Compound  Symmetry  Case  Functional  Result
ZnMgSe2  No. 160  -  DFT-PBEsol  softest optical mode frequency at q = 0 (negative if unstable) 50.76 cm-1
AlBN2  No. 156  at 4 GPa  DFT (LDA)  softest optical mode frequency at q = 0 (negative if unstable) 305.7 cm-1; one-third of the trace of the high-frequency dielectric tensor 4.825
LaKO2  No. 166  -  DFT (LDA)  softest optical mode frequency at q = 0 (negative if unstable) 95.10 cm-1; one-third of the trace of the high-frequency dielectric tensor 3.784; polarization-averaged long-wavelength refractive index 1.945; double refraction (ne − no) -0.210
zirconium monosilicide (ZrSi)  No. 65  on the lattice of TiSi  WC  softest optical mode frequency at q = 0 (negative if unstable) 186.8 cm-1